First-principles data

With transition-state theory on r2SCAN+rVV10, we obtain for the etch step (*O)Si(OH)3 + H2O(g) → *OH + Si(OH)4(g) (H2O breaking the last Si-O back bond, with a neighbouring group of the surface as the proton's relay; once the site has reacted with 2 H2O) on (10-10) face of α-quartz SiO2 carrying 7.6 vicinal silanol groups per nm² (1.31 nm² cell) (remark: this method missed its lab check on barriers) a log10 of the rate of crossing the barrier in s⁻¹ (from the gas at 1 Torr, per free site, 250 °C) of -9.4, a log10 of the rate of crossing the barrier in s⁻¹ (from the gas at 1 Torr, per free site, 600 °C) of -5.2, a log10 of the rate constant of crossing the barrier in s⁻¹ (from the adsorbed state, 25 °C) of -18.7, a log10 of the rate constant of crossing the barrier in s⁻¹ (from the adsorbed state, 250 °C) of -5.3 and a log10 of the rate constant of crossing the barrier in s⁻¹ (from the adsorbed state, 600 °C) of 1.7.

With transition-state theory on rev-vdW-DF2//r2SCAN+rVV10, we obtain for the etch step (*Si)(*SiF)2SiF + HCl(g) → (*Si)(*SiF)SiClF + *SiHF (HCl breaking the Si-Si chain bond) on F/Si(110) at a coverage of one F on every top-layer Si atom (1.25 nm² cell) (remark: r2SCAN+rVV10 missed its lab check on barriers) a log10 of the rate of crossing the barrier in s⁻¹ (from the gas at 1 Torr, per free site, 25 °C) of -23.4, a log10 of the rate of crossing the barrier in s⁻¹ (from the gas at 1 Torr, per free site, 250 °C) of -12.1, a log10 of the rate of crossing the barrier in s⁻¹ (from the gas at 1 Torr, per free site, 600 °C) of -6.0, a log10 of the rate constant of crossing the barrier in s⁻¹ (from the adsorbed state, 25 °C) of -16.9 and a log10 of the rate constant of crossing the barrier in s⁻¹ (from the adsorbed state, 250 °C) of -4.7.

With transition-state theory on HSE06-D3(BJ)//r2SCAN+rVV10 with a ωB97M-V cluster correction, we obtain for the etch step (*Ge)SiH(OH)2 + HF(g) → *GeH + SiHF(OH)2(g) (HF breaking the last Si-Ge back bond) on H/Ge(111) at a coverage of one H on every top-layer Ge atom (1.25 nm² cell) (remark: r2SCAN+rVV10 missed its lab check on barriers) a log10 of the rate of crossing the barrier in s⁻¹ (from the gas at 1 Torr, per free site, 25 °C) of -16.9, a log10 of the rate of crossing the barrier in s⁻¹ (from the gas at 1 Torr, per free site, 250 °C) of -8.5, a log10 of the rate of crossing the barrier in s⁻¹ (from the gas at 1 Torr, per free site, 600 °C) of -4.0, a log10 of the rate constant of crossing the barrier in s⁻¹ (from the adsorbed state, 25 °C) of -13.1, a log10 of the rate constant of crossing the barrier in s⁻¹ (from the adsorbed state, 250 °C) of -2.0 and a log10 of the rate constant of crossing the barrier in s⁻¹ (from the adsorbed state, 600 °C) of 3.9.